Computed values

Q: What does transition-state theory on ωB97M-V//r²SCAN+rVV10 give for the reaction O-VOCl2* + H2O → O-VCl2(OH)2* (addition across a double bond; following O-H* + VOCl3 → O-VOCl2* + HCl; the grafted V is bonded to one O of the surface) on α-cristobalite SiO2(101) with 4.9 single silanols per nm² (1.63 nm² cell) (remark: not checked against measurements)?
A: The log10[k(300 °C)/s⁻¹], starting from the adsorbed state is -0.4 and the log10[k(400 °C)/s⁻¹], starting from the adsorbed state is 1.3.

Q: What does HSE06//r²SCAN+rVV10 give for the reaction O(surface) + H2S(g) → S(surface) + H2O(g) on initially bare α-Al2O3(1-102), after replacing 6.6 O per nm² by S (1.22 nm² cell) (remark: not checked against measurements; a rebuilt layer, which a real surface needn't reach)?
A: The mean differential reaction energy over the range from zero to this coverage is 0.62 eV and the coverage-averaged reaction energy, 4.1 nm⁻² → this coverage is 0.57 eV.

Q: What does HSE06 ΔSCF on r²SCAN+rVV10 geometries give for an O atom (bonded to C; accepting an H bond from O) of intact adsorbed CO2 on monoclinic HfO₂(001) hydroxylated to 7.6 bridged OH groups/nm² (coverage 0.95 per nm²) (remark: its lab check passed, but had no case like this; a bond of the surface opens)?
A: The O 1s BE (vs. E_vac of the adsorbate-free surface, one-point calibration to experiment) is 536.28 eV and the binding energy offset of the oxygen 1s photoemission peak from the substrate's own peak is 0.97 eV.

Task: estimate the GGA-PBEsol result for the band of the bend of SiH bonded to C and two Si (mixed with the C-Si stretch of SiH bonded to C and two Cl; skeletal bend at C bonded to four Si; the higher in wavenumber of 2 such; one mode per cell) at the reacting site after the step SiH2Cl2(g) → SiHCl2* + H* (at the two atoms of one dimer (bare Si and bare C)) on clean Si(001)-2×1 (2.4 nm² cell) (remark: not checked against measurements; the product may have lower forms; rough, from few k-points).
Answer: infrared intensity per cell, sum of the two in-plane polarizations 0.1 km/mol

Task: estimate the transition-state theory on RPBE with r²SCAN+rVV10's prefactor result for one Fe adatom at the triangular-microfaceted B step of the Ir(111) surface (remark: the same calculation in r2SCAN+rVV10 missed its lab check on barriers).
Answer: hop-over (roll-over) step-descent rate per path at 25 °C 650000 s⁻¹, hop-over (roll-over) step-descent rate per path at 100 °C 1.4e+07 s⁻¹, hop-over (roll-over) step-descent rate per path at 250 °C 4.5e+08 s⁻¹ and hop-over (roll-over) step-descent rate per path at 400 °C 3.1e+09 s⁻¹

Q: What does HSE give for an interstitial H atom near the interface of HfO₂ with GaAs(110) (1.9 Å into the GaAs from interface 2, the lower (110) face of GaAs against HfO2, bonded to 1 As + 1 Ga at charge +1, bonded to 1 Ga at charge -1) (remark: one site in one model)?
A: The total spin magnetic moment (q = -1) is 0.00 μB, the H–Ga bond length, the shortest bond of the H atom, in charge state -1 is 1.571 Å and the atomic charge of H in the intrinsic atomic orbital basis, charge state -1 is -0.14 e.

Q: What does r²SCAN give for an ordered alloy with Nb on 1 of 16 Mo sites in molybdenum (Mo) (space group Im3̄m, cubic) (neutral Mo15Nb cell of symmetry Pm-3m, in tension along [100], other stresses relaxed)?
A: The strain energy at 15% tensile strain is 298.9 meV/atom and the strain energy at 17.5% tensile strain is 365.7 meV/atom.

Task: estimate the r²SCAN molecular dynamics result for one impact of a neutral 25 eV Xe atom on GaN(0001) with 0.75 ML Cl (three per four top-layer Ga atoms) (incident along the normal, on a line that passes 1.42 Å from Cl 1.8 Å above the top and 0.16 Å from Ga 0.1 Å below the top, slab at 0 K, depths below the host's highest atom, negative above it) (remark: one trajectory, not a mean).
Answer: projectile depth after 1.3 fs -5.67 Å, projectile depth after 11.6 fs -5.05 Å, projectile depth after 22.3 fs -4.40 Å, projectile depth after 33.1 fs -3.77 Å, projectile depth after 46.7 fs -3.05 Å and projectile depth after 62.3 fs -2.36 Å

Q: What does GGA-PBEsol give for a single adatom of Fe at a step of type A (square microfacet) on Ru(0001) (remark: the same calculation in r2SCAN+rVV10 missed its lab check on metal adatoms)?
A: The adsorption energy of the adatom attached to the step from the lower terrace, free-atom reference (negative = bound) is -5.743 eV.

Task: estimate the HISS result for an antimony dopant on a lanthanum site in A-lanthanum oxide (net spin 0 μB at charge +2 and 1 μB at charge +1, in a metastable form at charge +2) (remark: one charge is never the lowest (negative U); such barriers missed their lab check, and real ones can be far lower).
Answer: activation barrier for capture of an electron at charge +2, Marcus model 0.43 eV

Task: estimate the r²SCAN result for a Zn atom (bonded to 4 O; 3.74 Å from the defect) at an O vacancy with one H 2.3 Å away (charge +1; as H on metal; the missing O was bonded to 1 In, 1 Ga and 1 Zn; the metals nearest to the vacant site are In at 2.1 Å, Zn at 2.4 Å, Ga at 3.3 Å, In at 3.5 Å and Zn at 3.7 Å) in reduced-density amorphous InGaZnO₄ (ρ = 5.24 g cm⁻³) (remark: not checked against measurements; a learned potential made the glass; includes a lasting rearrangement of the glass; without the cell's charged background, about 0.2 eV higher per unit of positive charge; with the core hole its sign may differ).
Answer: ΔE_B(Zn 1s, initial state) with respect to the pristine-film Zn average 0.09 eV and initial-state Zn 1s core-level binding energy shift relative to the same atom in the defect-free structure -0.31 eV